We ran HSE on positive charge carriers (holes) in Nd(OH)2Cl [No. 11] and found that its Seebeck coefficient at 300 K and a carrier concentration of 1e+18 cm⁻³ is 607 uV/K, its Seebeck coefficient at 300 K and a carrier concentration of 1e+19 cm⁻³ is 412 uV/K, its Seebeck coefficient at 300 K and a carrier concentration of 1e+20 cm⁻³ is 234 uV/K and its Seebeck coefficient at 300 K and a carrier concentration of 1e+21 cm⁻³ is 106 uV/K.

When GaMoO3 [No. 15] (at 600 K) is calculated with r2SCAN+U, the single-grain lattice thermal conductivity κl (a axis, 100 nm grain) is 5.0 W m⁻¹ K⁻¹, the intragranular κ_lat along the b axis (grain size 100 nm) is 3.9 W m⁻¹ K⁻¹ and the κL along c in a single 100 nm grain is 5.2 W m⁻¹ K⁻¹.